Simulation summary

## intermetallic SrMg6In6 (Immm)
r²SCAN results
Fermi-level DOS projected onto Sr 4d orbitals (per eV per Sr atom): 0.36
Fermi-level DOS projected onto In 5s orbitals (per eV per In atom): 0.087
Fermi-level DOS projected onto In 5p orbitals (per eV per In atom): 0.38

## Zn2HfF8 (zinc hafnium fluoride) (C2/m)
r²SCAN results
convex hull distance ΔE_hull: 68 meV/atom
cohesive energy: 4.68 eV atom⁻¹
mass density: 5.53 g cm⁻³
formation energy per atom including spin-orbit coupling: -3.196 eV atom⁻¹

## TlCdPuCl6 (thallium cadmium plutonium chloride) (P-31c)
r2SCAN+rVV10 shifted to the HSE06 gap results
n∞: 1.73
clamped-ion dielectric permittivity ε(∞): 2.99
refractive index at 589 nm: 1.75
static electronic birefringence: 0.024
Δn at 589 nm: 0.026
Abbe's number: 44

## BaCaLa2Te4 (barium calcium lanthanum telluride) (P2/m)
r2SCAN+rVV10 results
λ_dip (reflectance): 630 nm
dip reflectance: 11 %